Computed values

When NiAlLa$_2$O$_6$ in C2/m is calculated with MS-PBEl (remark: doubtful: it includes the strain energy of another functional's geometry), the alloy formation enthalpy from the Imma parent compounds LaNiO$_3$ and LaAlO$_3$ is 24.21 meV per atom.